| Formula | System | Theory | Remark | Result |
|---|---|---|---|---|
| N in place of one Ru atom 0.7 Å below the Ru(10-10) surface | N relaxes off the site | RPBE on rescaled rev-vdW-DF2 geometries | the same calculation in rev-vdW-DF2 missed its lab check on pure metals; metastable, as the impurity lies lower away from the site | N-on-Ru defect formation energy E_f (chemical potentials: gas-phase NH₃ − 3/2 H₂ for N, elemental solid for Ru) 2.01 eV; energy of the impurity at this site relative to the same kind of site 4.6 Å deep (negative means more stable here) -2.30 eV |
| TiN(100) (clean surface) | H2O adsorbed on a full inhibitor layer of aniline (bound by aniline → C6H6N* + ½ H2; 4.5 per nm²), simulation cell cross-section 1.78 nm² | transition-state theory on optB88-vdW//r2SCAN+rVV10 | r2SCAN+rVV10 missed its lab check on layers' densities and losses | activation energy of non-dissociative desorption at 250 °C (Arrhenius) 1.08 eV; base-10 logarithm of the rate constant for desorption of the intact molecule in s⁻¹ at 150 °C 4.1; base-10 logarithm of the rate constant for desorption of the intact molecule in s⁻¹ at 250 °C 6.6; base-10 logarithm of the rate constant for desorption of the intact molecule in s⁻¹ at 350 °C 8.2; base-10 logarithm of the rate constant for desorption of the intact molecule in s⁻¹ at 450 °C 9.4 |
| aqueous-phase Si–N bond scission by F⁻/NH₄⁺ in the SiN_x model cluster Si(OH)₃-NHSiH₃ | associative reaction path, 1 M etchant as a preformed complex, 3 added explicit waters | ωB97M-V/C-PCM//B3LYP-D4 | this method missed its lab check; the change with temperature is unreliable; ωB97M-V's Si-N barriers are far below those from measured etch rates | log10 of the Eyring rate constant per bond (s⁻¹) at 80 °C and 1 M preassociated etchant 5.3 |
| amorphous phase of In-Ga-Zn-O with 2:1:2 cation stoichiometry | O atom (neighbours In at 2.07 Å (which has 5 O), In at 2.07 Å (4 O), In at 2.09 Å (6 O); 3.92 Å from the defect) at an O vacancy holding one H (charge 0; as H on metal; the missing O was bonded to 1 In, 1 Ga and 1 Zn; nearest metals Ga at 1.8 Å, Zn at 1.9 Å, In at 2.7 Å, Zn at 3.0 Å and Zn at 3.3 Å) | r2SCAN | not checked against measurements; a learned potential made the glass; it may ionize in a larger cell; this form is never the stable one in HSE06 | one-third of the trace of the ¹⁷O hyperfine tensor -56.6 MHz; principal value of A(¹⁷O) with the smallest magnitude -47.1 MHz; ¹⁷O hyperfine principal value (intermediate in magnitude) -47.4 MHz; principal ¹⁷O HFCC (largest in magnitude) -75.4 MHz |